Simulation summary

## InGaZnO4 in a low-density amorphous state at 4.75 g/cm³, O atom (bonded to 2 Ga and 1 Zn at 1.80 to 1.99 Å), defect-free, quenched sample 4
LAK on r2SCAN geometries results
remark: such values missed their lab check; a learned potential made the glass
¹⁷O quadrupolar coupling constant C_Q: 5.52 MHz